Simulation summary

At the DFT (r2SCAN) level, InAlP2 (P-4m2) with Zn on 12.5% of the In sites (1.4×10²¹ cm⁻³) (ordered alloy, periodic array of neutral dopants, at the undoped r2SCAN lattice, no spin-orbit coupling) (remark: not checked against measurements) shows a root-mean-square matrix element for hole scattering by dopants, multiplied by the cell volume, at wavevector transfer 0.78 Å⁻¹ and 0.21 eV from the band edge of 46 eV Å³.
At the DFT (r2SCAN) level, ZnTe (F-43m) with Li on 6.25% of the Zn sites (1.1×10²¹ cm⁻³) (periodic array of neutral dopants, at the undoped r2SCAN+rVV10 lattice, no spin-orbit coupling) (remark: not checked against measurements) shows a root-mean-square matrix element for hole scattering by dopants, multiplied by the cell volume, at wavevector transfer 0.73 Å⁻¹ and 0.23 eV from the band edge of 37 eV Å³.
At the TASK on r²SCAN geometries level, InP (F-43m) with Ca on 6.25% of the In sites (1.2×10²¹ cm⁻³) (periodic array of neutral dopants, at the undoped r2SCAN+rVV10 lattice, no spin-orbit coupling) (remark: not checked against measurements) shows a root-mean-square matrix element for hole scattering by dopants, multiplied by the cell volume, at wavevector transfer 0.76 Å⁻¹ and 0.25 eV from the band edge of 42 eV Å³.
According to HSE06 on r²SCAN geometries, bulk CdTe (F-43m) in which 6.25% of the cadmium sites are occupied by lithium (impurity density 9.0×10²⁰ cm⁻³) (ordered neutral dopants, r2SCAN+rVV10 lattice parameters of the pristine host, spin-orbit coupling neglected) (remark: not checked against measurements) has a root-mean-square matrix element for hole scattering by dopants, multiplied by the cell volume, at wavevector transfer 0.68 Å⁻¹ and 0.19 eV from the band edge of 22 eV Å³.
At the DFT (r2SCAN) level, InAs (F-43m) with a substitutional calcium concentration of 1.1×10²¹ cm⁻³ (6.25% of the indium sublattice) (ordered neutral dopants, r2SCAN+rVV10 lattice parameters of the pristine host, spin-orbit coupling neglected) (remark: not checked against measurements) shows a root-mean-square matrix element for hole scattering by dopants, multiplied by the cell volume, at wavevector transfer 0.73 Å⁻¹ and 0.26 eV from the band edge of 32 eV Å³.
At the DFT (r2SCAN) level, bulk InSb (F-43m) in which 6.25% of the indium sites are occupied by cadmium (impurity density 9.0×10²⁰ cm⁻³) (ordered neutral dopants, r2SCAN+rVV10 lattice parameters of the pristine host, spin-orbit coupling neglected) (remark: not checked against measurements) shows a root-mean-square matrix element for hole scattering by dopants, multiplied by the cell volume, at wavevector transfer 0.68 Å⁻¹ and 0.27 eV from the band edge of 72 eV Å³.
According to DFT (r2SCAN), 3C-SiC:B (F-43m, 1.56% of Si sites, [B] = 7.6×10²⁰ cm⁻³) (periodic charge-neutral doping, pristine r2SCAN lattice constants, SOC not included) (remark: not checked against measurements) has a root-mean-square matrix element for hole scattering by dopants, multiplied by the cell volume, at wavevector transfer 0.62 Å⁻¹ and 0.14 eV from the band edge of 21 eV Å³.
At the DFT (r2SCAN) level, ZnTe (F-43m) with N on 3.12% of the Te sites (5.6×10²⁰ cm⁻³) (periodic array of neutral dopants, at the undoped r2SCAN+rVV10 lattice, no spin-orbit coupling) (remark: not checked against measurements) shows a root-mean-square matrix element for hole scattering by dopants, multiplied by the cell volume, at wavevector transfer 0.52 Å⁻¹ and 0.21 eV from the band edge of 66 eV Å³.
At the TASK on r²SCAN geometries level, GaAlAs2 (P-4m2) with Be on 12.5% of the Al sites (1.4×10²¹ cm⁻³) (ordered alloy, periodic array of neutral dopants, at the undoped r2SCAN lattice, no spin-orbit coupling) (remark: not checked against measurements) shows a root-mean-square matrix element for hole scattering by dopants, multiplied by the cell volume, at wavevector transfer 0.78 Å⁻¹ and 0.23 eV from the band edge of 36 eV Å³.
According to LAK on r²SCAN geometries, c-BN:Ge (F-43m) with Ge_N on 1.56% of N sites, 1.3×10²¹ cm⁻³ (non-SOC calculation, ordered array of charge-neutral dopants, undoped r2SCAN cell parameters, dopant point group 3m) (remark: not checked against measurements; another form is close in energy, and other methods may prefer it) has a root-mean-square matrix element for hole scattering by dopants, multiplied by the cell volume, at wavevector transfer 0.75 Å⁻¹ and 0.30 eV from the band edge of 15 eV Å³.